Simulation summary

AlN by GGA-PBEsol -> calculated smallest direct gap 4.095 eV; vs experimental value: band gap 6.02 eV